Relaxed structures from a DFT study of COOH adsorbed on Mo(321) precovered with 9.0 CO per nm²

They can include metastable forms and reference structures, such as a clean host or a free molecule. Learned potentials proposed many of the starting structures, and made any amorphous part.

A slab (C11HMo66O12), relaxed in rev-vdW-DF2 with the first 30 atoms held:
90
Lattice="9.9571 0 0 -1.9914 11.1768 0 0 0 25" pbc="T T F"
Mo 0 0 6
Mo 7.966 1.863 6
Mo 5.974 3.726 6
Mo 3.983 5.588 6
Mo 1.991 7.451 6
Mo 0 9.314 6
Mo 2.987 0.532 6.841
Mo 0.996 2.395 6.841
Mo 8.961 4.258 6.841
Mo 6.97 6.121 6.841
Mo 4.978 7.983 6.841
Mo 2.987 9.846 6.841
Mo 5.974 1.065 7.683
Mo 3.983 2.927 7.683
Mo 1.991 4.79 7.683
Mo 0 6.653 7.683
Mo 7.966 8.516 7.683
Mo 5.974 10.379 7.683
Mo 8.961 1.597 8.525
Mo 6.97 3.46 8.525
Mo 4.978 5.322 8.525
Mo 2.987 7.185 8.525
Mo 0.996 9.048 8.525
Mo -0.996 10.911 8.525
Mo 3.983 0.266 9.366
Mo 1.991 2.129 9.366
Mo 0 3.992 9.366
Mo 7.966 5.854 9.366
Mo 5.974 7.717 9.366
Mo 3.983 9.58 9.366
Mo 6.975 0.795 10.181
Mo 4.973 2.653 10.191
Mo 2.985 4.517 10.216
Mo 0.992 6.377 10.215
Mo -0.993 8.237 10.17
Mo 6.981 10.111 10.18
Mo 0.03 1.336 11.034
Mo 7.994 3.184 11.021
Mo 6.009 5.039 11.063
Mo 4.019 6.907 11.078
Mo 2.025 8.752 11.085
Mo 0.04 10.644 11.079
Mo 6.988 7.464 11.836
Mo 3.001 1.861 11.911
Mo -0.967 5.582 11.905
Mo 4.979 9.309 11.898
Mo 2.981 11.156 11.909
Mo 0.999 3.686 11.964
Mo 8.077 0.453 12.647
Mo 6.032 2.313 12.686
Mo 4.016 4.173 12.709
Mo 2.002 6.03 12.717
Mo 8.052 9.733 12.671
Mo 0.024 7.978 12.753
Mo 6.901 4.747 13.546
Mo 4.891 6.612 13.547
Mo 1.036 10.377 13.544
Mo 8.932 2.932 13.632
Mo 2.971 8.459 13.6
Mo 0.982 0.982 13.658
Mo 7.739 7.145 14.341
C 7.369 1.567 14.367
Mo 3.842 1.746 14.398
Mo -0.065 5.547 14.415
C 1.185 7.441 14.439
Mo 5.859 9.15 14.397
C 7.445 10.827 14.444
Mo 3.85 11.037 14.401
Mo 1.912 3.677 14.499
C 3.376 5.51 14.485
C 5.53 3.602 14.55
C 1.769 1.521 15.347
O 6.988 1.251 15.564
O 5.031 3.125 15.587
O 2.986 5.122 15.625
O 1.012 6.965 15.612
C 2.309 10.457 15.564
O 6.957 10.554 15.585
C 9.247 3.365 15.716
C 7.07 5.946 15.848
C 4.726 8.316 15.875
O 0.326 4.151 16.01
C 8.415 8.182 15.98
O 2.514 2.062 16.195
O 1.412 10.145 16.287
H 7.893 2.328 16.55
O 8.628 2.96 16.794
O 6.728 5.448 16.843
O 4.181 7.897 16.813
O -1.174 8.679 16.948

A slab (C11HMo66O12), relaxed in rev-vdW-DF2 with the first 30 atoms held:
90
Lattice="9.9571 0 0 -1.9914 11.1768 0 0 0 25" pbc="T T F"
Mo 0 0 6
Mo 7.966 1.863 6
Mo 5.974 3.726 6
Mo 3.983 5.588 6
Mo 1.991 7.451 6
Mo 0 9.314 6
Mo 2.987 0.532 6.841
Mo 0.996 2.395 6.841
Mo 8.961 4.258 6.841
Mo 6.97 6.121 6.841
Mo 4.978 7.983 6.841
Mo 2.987 9.846 6.841
Mo 5.974 1.065 7.683
Mo 3.983 2.927 7.683
Mo 1.991 4.79 7.683
Mo 0 6.653 7.683
Mo 7.966 8.516 7.683
Mo 5.974 10.379 7.683
Mo 8.961 1.597 8.525
Mo 6.97 3.46 8.525
Mo 4.978 5.322 8.525
Mo 2.987 7.185 8.525
Mo 0.996 9.048 8.525
Mo -0.996 10.911 8.525
Mo 3.983 0.266 9.366
Mo 1.991 2.129 9.366
Mo 0 3.992 9.366
Mo 7.966 5.854 9.366
Mo 5.974 7.717 9.366
Mo 3.983 9.58 9.366
Mo 6.985 0.796 10.184
Mo 4.972 2.649 10.202
Mo 2.991 4.516 10.21
Mo 0.995 6.377 10.21
Mo -0.997 8.235 10.166
Mo 6.984 10.113 10.187
Mo 7.995 3.18 11.018
Mo 2 8.765 11.015
Mo 0.027 10.656 11.019
Mo 0.046 1.341 11.051
Mo 6.008 5.035 11.082
Mo 4.004 6.909 11.082
Mo 3.022 1.839 11.943
Mo 1.003 3.702 11.929
Mo -0.979 5.6 11.913
Mo 6.947 7.462 11.862
Mo 5.011 9.297 11.906
Mo 3.021 11.142 11.894
Mo 8.108 0.431 12.682
Mo 6.068 2.292 12.713
Mo 4.006 4.168 12.736
Mo 2.031 6.049 12.718
Mo 0.062 7.998 12.723
Mo 8.094 9.725 12.669
Mo 6.912 4.769 13.546
Mo 1.084 10.4 13.539
Mo 8.928 2.994 13.618
Mo 4.862 6.577 13.604
Mo 3.043 8.512 13.638
Mo 1 0.98 13.656
Mo 5.884 0.004 14.428
C 7.438 1.65 14.374
C 5.387 3.553 14.415
Mo 1.876 3.672 14.418
Mo -0.065 5.62 14.413
Mo 7.714 7.192 14.358
C 1.284 7.441 14.424
C 7.435 10.874 14.405
Mo 5.952 9.209 14.481
Mo 3.841 1.806 14.584
C 3.193 5.216 14.668
C 1.81 10.796 15.316
C 1.695 1.657 15.352
O 3.937 5.866 15.437
C 3.996 8.605 15.37
O 7.06 1.302 15.565
O 5.061 3.2 15.598
O 1.06 6.961 15.593
O 7.016 10.564 15.59
C 9.258 3.485 15.692
C 6.949 6.105 15.895
C -1.382 8.234 15.895
O 0.379 4.221 15.979
O 4.549 0.092 16.205
O 2.428 2.253 16.205
O 4.741 8.753 16.332
H 7.853 2.549 16.561
O 8.603 3.163 16.783
O -0.915 8.78 16.793
O 6.576 5.579 16.861

A slab (C11HMo66O12), relaxed in rev-vdW-DF2 with the first 30 atoms held:
90
Lattice="9.9571 0 0 -1.9914 11.1768 0 0 0 25" pbc="T T F"
Mo 0 0 6
Mo 7.966 1.863 6
Mo 5.974 3.726 6
Mo 3.983 5.588 6
Mo 1.991 7.451 6
Mo 0 9.314 6
Mo 2.987 0.532 6.841
Mo 0.996 2.395 6.841
Mo 8.961 4.258 6.841
Mo 6.97 6.121 6.841
Mo 4.978 7.983 6.841
Mo 2.987 9.846 6.841
Mo 5.974 1.065 7.683
Mo 3.983 2.927 7.683
Mo 1.991 4.79 7.683
Mo 0 6.653 7.683
Mo 7.966 8.516 7.683
Mo 5.974 10.379 7.683
Mo 8.961 1.597 8.525
Mo 6.97 3.46 8.525
Mo 4.978 5.322 8.525
Mo 2.987 7.185 8.525
Mo 0.996 9.048 8.525
Mo -0.996 10.911 8.525
Mo 3.983 0.266 9.366
Mo 1.991 2.129 9.366
Mo 0 3.992 9.366
Mo 7.966 5.854 9.366
Mo 5.974 7.717 9.366
Mo 3.983 9.58 9.366
Mo 6.979 0.79 10.186
Mo 4.977 2.647 10.185
Mo 2.981 4.522 10.211
Mo 0.99 6.379 10.215
Mo -0.998 8.236 10.168
Mo 6.989 10.118 10.182
Mo 0.037 1.336 11.035
Mo 8.002 3.18 11.021
Mo 2.005 8.756 11.028
Mo 6.013 5.034 11.061
Mo 4.013 6.917 11.101
Mo 0.047 10.646 11.078
Mo 6.974 7.465 11.84
Mo 3.012 1.863 11.899
Mo -0.968 5.59 11.907
Mo 4.99 9.311 11.915
Mo 2.986 11.141 11.913
Mo 1.004 3.692 11.962
Mo 8.1 0.442 12.675
Mo 6.065 2.313 12.684
Mo 4.042 4.146 12.701
Mo 2.008 6.035 12.723
Mo 8.057 9.727 12.659
Mo 0.055 7.992 12.761
Mo 6.924 4.754 13.541
Mo 4.886 6.573 13.547
Mo 1.031 10.391 13.514
Mo 0.991 0.997 13.649
Mo 8.938 2.952 13.637
Mo 3.035 8.496 13.723
Mo 7.683 7.19 14.329
C 7.373 1.58 14.37
Mo 3.85 1.771 14.414
C 3.32 5.395 14.411
Mo -0.058 5.567 14.417
C 7.449 10.885 14.413
Mo 3.81 11.119 14.411
C 5.475 3.591 14.485
Mo 1.87 3.712 14.521
C 1.234 7.448 14.467
Mo 5.941 9.194 14.478
C 1.771 1.547 15.335
C 4.085 8.367 15.401
O 7 1.274 15.575
O 5.038 3.147 15.574
O 2.999 5.119 15.615
O 0.996 6.931 15.618
O 7.009 10.559 15.582
C 9.206 3.416 15.723
C 2.285 10.663 15.674
C 6.919 6.044 15.828
C 8.475 8.185 15.943
O 0.302 4.173 16.032
O 2.502 2.117 16.181
O 4.852 8.512 16.347
H 7.804 2.433 16.545
O 1.469 10.37 16.476
O 8.54 3.063 16.793
O 6.526 5.547 16.804
O -1.078 8.677 16.899

A slab (C11HMo66O12), relaxed in rev-vdW-DF2 with the first 30 atoms held:
90
Lattice="9.9571 0 0 -1.9914 11.1768 0 0 0 25" pbc="T T F"
Mo 0 0 6
Mo 7.966 1.863 6
Mo 5.974 3.726 6
Mo 3.983 5.588 6
Mo 1.991 7.451 6
Mo 0 9.314 6
Mo 2.987 0.532 6.841
Mo 0.996 2.395 6.841
Mo 8.961 4.258 6.841
Mo 6.97 6.121 6.841
Mo 4.978 7.983 6.841
Mo 2.987 9.846 6.841
Mo 5.974 1.065 7.683
Mo 3.983 2.927 7.683
Mo 1.991 4.79 7.683
Mo 0 6.653 7.683
Mo 7.966 8.516 7.683
Mo 5.974 10.379 7.683
Mo 8.961 1.597 8.525
Mo 6.97 3.46 8.525
Mo 4.978 5.322 8.525
Mo 2.987 7.185 8.525
Mo 0.996 9.048 8.525
Mo -0.996 10.911 8.525
Mo 3.983 0.266 9.366
Mo 1.991 2.129 9.366
Mo 0 3.992 9.366
Mo 7.966 5.854 9.366
Mo 5.974 7.717 9.366
Mo 3.983 9.58 9.366
Mo 6.981 0.796 10.184
Mo 4.972 2.647 10.202
Mo 2.984 4.511 10.211
Mo 0.989 6.379 10.209
Mo -0.998 8.236 10.164
Mo 6.981 10.12 10.187
Mo 0.047 1.34 11.04
Mo 8.005 3.177 11.028
Mo 2.003 8.766 11.027
Mo 0.026 10.656 11.021
Mo 6.01 5.026 11.074
Mo 4.014 6.91 11.091
Mo 6.975 7.473 11.839
Mo 3.028 1.839 11.941
Mo -0.98 5.593 11.905
Mo 4.992 9.307 11.92
Mo 3.019 11.136 11.898
Mo 1.015 3.698 11.958
Mo 8.107 0.435 12.677
Mo 6.063 2.288 12.723
Mo 4.022 4.15 12.741
Mo 2.005 6.041 12.692
Mo 0.066 7.994 12.744
Mo 8.089 9.732 12.662
Mo 6.909 4.748 13.541
Mo 4.898 6.599 13.54
Mo 1.086 10.411 13.533
Mo 0.997 1.014 13.646
Mo 8.942 2.971 13.635
Mo 3.053 8.471 13.723
Mo 7.673 7.192 14.333
C 7.411 1.632 14.366
C 3.314 5.48 14.434
Mo -0.102 5.597 14.412
C 1.219 7.419 14.438
C 7.45 10.886 14.398
Mo 3.871 11.148 14.421
C 5.392 3.571 14.453
Mo 1.871 3.736 14.529
Mo 5.945 9.239 14.486
Mo 3.814 1.825 14.607
C 1.79 10.807 15.31
C 1.678 1.65 15.351
C 4.021 8.579 15.438
O 7.045 1.278 15.558
O 5.046 3.21 15.622
O 2.984 5.18 15.621
O 0.998 6.927 15.603
O 7.038 10.582 15.585
C 9.167 3.492 15.714
C 6.779 6.163 15.84
C -1.421 8.222 15.884
O 0.275 4.232 16.023
O 4.53 0.127 16.191
O 2.355 2.258 16.231
O 4.808 8.744 16.367
H 7.742 2.554 16.548
O 8.47 3.19 16.784
O 6.322 5.687 16.798
O -0.964 8.757 16.794

A slab (C10Mo66O10), relaxed in rev-vdW-DF2 with the first 30 atoms held:
86
Lattice="9.9571 0 0 -1.9914 11.1768 0 0 0 25" pbc="T T F"
Mo 0 0 6
Mo 7.966 1.863 6
Mo 5.974 3.726 6
Mo 3.983 5.588 6
Mo 1.991 7.451 6
Mo 0 9.314 6
Mo 2.987 0.532 6.841
Mo 0.996 2.395 6.841
Mo 8.961 4.258 6.841
Mo 6.97 6.121 6.841
Mo 4.978 7.983 6.841
Mo 2.987 9.846 6.841
Mo 5.974 1.065 7.683
Mo 3.983 2.927 7.683
Mo 1.991 4.79 7.683
Mo 0 6.653 7.683
Mo 7.966 8.516 7.683
Mo 5.974 10.379 7.683
Mo 8.961 1.597 8.525
Mo 6.97 3.46 8.525
Mo 4.978 5.322 8.525
Mo 2.987 7.185 8.525
Mo 0.996 9.048 8.525
Mo -0.996 10.911 8.525
Mo 3.983 0.266 9.366
Mo 1.991 2.129 9.366
Mo 0 3.992 9.366
Mo 7.966 5.854 9.366
Mo 5.974 7.717 9.366
Mo 3.983 9.58 9.366
Mo 6.976 0.794 10.19
Mo 4.988 2.646 10.192
Mo 2.988 4.522 10.207
Mo 0.994 6.388 10.198
Mo -1.002 8.241 10.168
Mo 6.983 10.12 10.189
Mo 0.039 1.317 11.021
Mo 2.008 8.761 11.034
Mo 8.02 3.182 11.093
Mo 6.013 5.034 11.057
Mo 4.014 6.916 11.09
Mo 0.043 10.642 11.075
Mo 6.984 7.466 11.841
Mo 3 1.849 11.892
Mo 1.007 3.7 11.936
Mo -0.96 5.615 11.897
Mo 4.993 9.311 11.924
Mo 2.985 11.129 11.924
Mo 8.077 0.45 12.692
Mo 6.001 2.307 12.698
Mo 4.004 4.144 12.707
Mo 2.015 6.076 12.69
Mo 8.056 9.734 12.664
Mo 0.061 7.992 12.75
Mo 8.931 2.97 13.548
Mo 4.902 6.564 13.526
Mo 1.03 10.398 13.528
Mo 0.978 1.017 13.635
Mo 6.923 4.714 13.571
Mo 3.053 8.472 13.758
Mo -0.058 5.493 14.347
Mo 7.674 7.171 14.343
C 7.356 1.548 14.403
Mo 3.802 1.762 14.415
C 3.337 5.473 14.41
C 7.458 10.891 14.42
Mo 3.79 11.076 14.403
Mo 1.882 3.774 14.484
C 1.238 7.464 14.46
Mo 5.968 9.184 14.493
C 5.528 3.577 14.56
C 1.656 1.677 15.319
C 4.08 8.471 15.453
O 7.031 1.28 15.589
O 5.006 3.128 15.596
O 2.979 5.131 15.595
O 0.921 6.886 15.57
O 7.022 10.565 15.589
C 2.225 10.79 15.663
C 6.871 6.054 15.847
C 8.454 8.176 15.959
O 2.349 2.287 16.172
O 4.875 8.597 16.379
O 1.411 10.516 16.478
O 6.449 5.604 16.833
O -1.1 8.669 16.915
